{"formula": "Al2In3N3P2", "sg": "Cm", "case": "(010)-oriented surface, 5.4 Å thin film", "xc": "GGA-PBEsol", "electron affinity [eV]": 4.44}
{"formula": "GeMgSb2", "sg": "P3m1", "case": "(11-20)-oriented surface, 4.4 Å thin film", "xc": "r²SCAN", "electron affinity [eV]": 4.29}